{"formula": "low-density amorphous InGaZnO4 (5.53 g/cm³)", "case": "O atom (neighbours Ga at 1.84 Å (which has 4 O), Ga at 1.88 Å (4 O), Zn at 1.99 Å (4 O); 2.56 Å from the defect) at an O vacancy holding one H (charge +1; as H on metal; the missing O was bonded to 1 In, 1 Ga and 1 Zn; nearest metals Zn at 1.9 Å, In at 2.1 Å, Ga at 2.7 Å, Zn at 3.4 Å and Zn at 3.4 Å)", "xc": "LAK on r2SCAN geometries", "remark": "such values missed their lab check; a learned potential made the glass; includes a lasting rearrangement of the glass", "electric quadrupole coupling constant C_Q of the O-17 nucleus [MHz]": 5.02, "quadrupole asymmetry parameter η": 0.10}
{"formula": "amorphous phase of In-Ga-Zn-O with 1:1:4 cation stoichiometry", "case": "O atom (bonded to 2 In and 1 Zn at 1.96 to 2.08 Å), pristine, quenched model 4", "xc": "HSE06 on r2SCAN geometries", "remark": "such values missed their lab check; a learned potential made the glass", "electric quadrupole coupling constant C_Q of the O-17 nucleus [MHz]": 6.26}
{"formula": "amorphous phase of In-Ga-Zn-O with 3:1:1 cation stoichiometry", "case": "O atom (bonded to 3 In; 2.71 Å from the defect) at interstitial H (charge -1; as H on metal; nearest metals In at 1.8 Å, In at 2.2 Å, Ga at 2.6 Å, In at 2.8 Å and In at 3.4 Å)", "xc": "HSE06 on r2SCAN geometries", "remark": "such values missed their lab check; a learned potential made the glass; usually not the lowest form at this charge; includes a lasting rearrangement of the glass", "electric quadrupole coupling constant C_Q of the O-17 nucleus [MHz]": 3.87}
{"formula": "amorphous phase of In-Ga-Zn-O with 2:2:1 cation stoichiometry", "case": "O atom (of a hydroxyl; neighbours In at 2.17 Å (which has 6 O), In at 2.26 Å (5 O), In at 2.46 Å (6 O); H at 0.988 Å; 0.99 Å from the defect) at interstitial H (charge -1; as a hydroxyl; nearest metals Zn at 2.5 Å, In at 2.6 Å, In at 2.6 Å, Zn at 2.9 Å and Ga at 3.0 Å)", "xc": "r²SCAN", "remark": "such values missed their lab check; a learned potential made the glass; metals trap two of the electrons, and in HSE06 such forms are almost never as stable as charge +1; includes a lasting rearrangement of the glass", "electric quadrupole coupling constant C_Q of the O-17 nucleus [MHz]": -5.67, "quadrupole asymmetry parameter η": 0.76}
{"formula": "amorphous phase of In-Ga-Zn-O with 1:4:1 cation stoichiometry", "case": "O atom (bonded to 2 In, 1 Ga and 1 Zn at 2.03 to 2.21 Å), pristine, quenched model 2", "xc": "LAK on r2SCAN geometries", "remark": "such values missed their lab check; a learned potential made the glass", "electric quadrupole coupling constant C_Q of the O-17 nucleus [MHz]": -3.38}
{"formula": "amorphous phase of In-Ga-Zn-O with 2:1:3 cation stoichiometry", "case": "O atom (bonded to 1 Ga and 3 Zn at 1.83 to 2.19 Å), pristine, quenched model 1", "xc": "r2SCAN with semicore states", "remark": "such values missed their lab check; a learned potential made the glass", "electric quadrupole coupling constant C_Q of the O-17 nucleus [MHz]": -4.48}
{"formula": "amorphous phase of In-Ga-Zn-O with 2:1:1 cation stoichiometry", "case": "O atom (bonded to 1 In and 2 Zn at 1.92 to 2.05 Å), pristine, quenched model 5", "xc": "LAK on r2SCAN geometries", "remark": "such values missed their lab check; a learned potential made the glass; the sign means little, as η is near 1", "electric quadrupole coupling constant C_Q of the O-17 nucleus [MHz]": 4.42}
{"formula": "amorphous GaZnO_x (Ga/Zn = 2/1)", "case": "O atom (bonded to 3 Ga at 1.86 to 1.92 Å) (the 3rd highest in coupling of 3 such), pristine, quenched model 1", "xc": "LAK on r2SCAN geometries", "remark": "such values missed their lab check; a learned potential made the glass", "electric quadrupole coupling constant C_Q of the O-17 nucleus [MHz]": 4.90}
{"formula": "amorphous In-Ga-Zn oxide (In:Ga:Zn = 4:2:3)", "case": "O atom (bonded to 2 In and 1 Ga; 3.87 Å from the defect) at an O vacancy holding one H (charge +1; as H on metal; the missing O was bonded to 1 In, 1 Ga and 2 Zn; nearest metals Ga at 1.7 Å, Zn at 2.1 Å, In at 2.5 Å, Zn at 2.8 Å and Zn at 3.5 Å)", "xc": "r²SCAN", "remark": "such values missed their lab check; a learned potential made the glass", "electric quadrupole coupling constant C_Q of the O-17 nucleus [MHz]": -4.30, "quadrupole asymmetry parameter η": 0.87}
{"formula": "amorphous phase of In-Ga-Zn-O with 5:1:6 cation stoichiometry", "case": "O atom (bonded to 1 In and 2 Zn; to 2 In and 2 Zn without the defect; 3.02 Å from the defect) at an O vacancy holding two H (charge +2; as one H on metal and a hydroxyl; the missing O was bonded to 1 In, 1 Ga and 1 Zn; nearest metals Zn at 1.7 Å, Ga at 2.0 Å, In at 2.8 Å, Zn at 3.3 Å and Zn at 3.3 Å)", "xc": "HSE06 on r2SCAN geometries", "remark": "such values missed their lab check; a learned potential made the glass", "electric quadrupole coupling constant C_Q of the O-17 nucleus [MHz]": 3.90}
{"formula": "amorphous phase of In-Ga-Zn-O with 1:3:2 cation stoichiometry", "case": "O atom (bonded to 2 Ga and 1 Zn at 1.85 to 1.92 Å) (the 2nd highest in coupling of 3 such), pristine, quenched model 7", "xc": "HSE06 on r2SCAN geometries", "remark": "such values missed their lab check; a learned potential made the glass", "electric quadrupole coupling constant C_Q of the O-17 nucleus [MHz]": 4.47}
{"formula": "amorphous InGaO_x (In/Ga = 1/2)", "case": "O atom (bonded to 3 Ga at 1.85 to 1.92 Å), pristine, quenched model 2", "xc": "LAK on r2SCAN geometries", "remark": "such values missed their lab check; a learned potential made the glass", "electric quadrupole coupling constant C_Q of the O-17 nucleus [MHz]": 5.25}